With PBEsol, we obtain for HfTi2 (space group P6/mmm) a formation energy of -0.01 eV per atom.